With r²SCAN, we obtain for tetragonal B₂C₂Er (#127) (remark: metallic, and in good metals electrons carry most of the heat) a B/G ratio of 1.43, a v_l of 7.22 km/s, a sound velocity v_T (shear mode) of 4.34 km/s, a Debye velocity of 4.80 km/s, a Θ_D of 666 K and a minimum lattice thermal conductivity κ_min of 1.9 W/m-K.